Crystal  System  Functional  Remark  ¹⁷O quadrupole coupling constant (C_Q) [MHz]
a-InGaZnO4 at a low density of 4.75 g/cm³  O atom (bonded to 1 In, 1 Ga and 1 Zn at 1.85 to 2.19 Å), undefected host, quenched structure no. 4  HSE06 on r²SCAN geometries  such values missed their lab check; a learned potential made the glass  5.77